Computed values

Co2Pd2Ni3 (Cm, #8) by HISS -> computed VBM–CBM gap 0.00 eV
CsY2TlSe4 (P-6m2, #187) by LDA -> computed VBM–CBM gap 1.49 eV
Cs2KRbMg2Cd2Sb4 (Fmm2, #42), -1.2% uniaxial strain along [100] by PBEsol -> computed VBM–CBM gap 0.26 eV
La3Ni2N6 (I4/mmm, #139), at 1.5 GPa by vdW-DF-C09 -> computed VBM–CBM gap 0.00 eV
Mg3Y3RhCuZn (P-6, #174) by LDA -> computed VBM–CBM gap 0.00 eV
Ti5Mo4 (P-3m1, #164), -1.2% biaxial strain in the (10-10) plane by HSE06 -> computed VBM–CBM gap 0.00 eV
ZnTe (P63mc, #186), +2% biaxial strain in the (0001) plane by PBEsol+D3(BJ) -> computed VBM–CBM gap 0.99 eV; vs experiment: unstrained ZnTe (F-43m): band gap 2.3 eV (300 K)
LaSnSbO6 (P312, #149) by HSE06 -> computed VBM–CBM gap 5.07 eV
SbSe2 (C2/m, #12), +2% biaxial strain in the (001) plane, other dimensions held by HSE06+D3 -> computed VBM–CBM gap 1.30 eV
CuBeSe2 (I-42d), +0.5% uniaxial strain along [110] by EV93 -> computed VBM–CBM gap 0.00 eV
Hf2MoSiC4 (P3m1), P3m1 order with 40% unlike pairs by HSE06 -> computed VBM–CBM gap 0.00 eV
Ag5Se2Cl (C2/m, #12), +1.6% biaxial strain in the (001) plane by MVS -> computed VBM–CBM gap 1.34 eV
Mn2Li3Au3 (Pmmm, #47) by HISS (remark: not the ground state) -> computed VBM–CBM gap 0.00 eV
PtNb2S6 (C2/m, #12) by TM -> computed VBM–CBM gap 0.00 eV
Cs2CaPbBr6 (Fm-3m, #225) by vdW-DF-cx -> computed VBM–CBM gap 3.72 eV
VS3 (Cmcm, #63), at 1 GPa by LDA -> computed VBM–CBM gap 0.00 eV